1. titanium (Ti) (P6$_{3}$/mmc, #194), freestanding (0001) thin film (t = 5.1 nm), decomposed using atomic-sphere projections, conduction along [11$\bar{2}$0] at 300 K, film of 22 atomic planes: r²SCAN (remark: magnetic here, unlike the bulk, perhaps spuriously; functionals differ widely on its moments) share of the ballistic conductance carried by surface states (over 75% of their weight within 5 Å of the surface) 3 %